Computed values

Q: What does r2SCAN+U give for FeAlTiO5 (space group Cmc21)?
A: The Young modulus is 228 GPa.

Task: estimate the r2SCAN+rVV10 result for TlPdF6 (space group P-1).
Answer: Young modulus 47 GPa